DFT results

With HSE06-D3//r²SCAN+rVV10, we obtain for AlMe2(OiPr) adsorbed on Si(100)-(2×1), with one F on each dimer atom (molecular adsorption, coverage 0.85 nm⁻²) (remark: not checked against measurements; counts from the monomer, though the vapour can be largely dimers; at best metastable, as a reacted form is lower in r2SCAN+rVV10) an adsorbate binding energy E_b (more negative = stronger binding) of -1.22 eV.
With r²SCAN+rVV10, we obtain for 2,4-dimethyl-1,3-pentadiene adsorbed on α-cristobalite SiO2(101) with 4.9 single silanols per nm² (coverage 0.61 per nm², intact) (remark: this method missed its lab check) an adsorbate binding energy E_b (more negative = stronger binding) of -0.73 eV.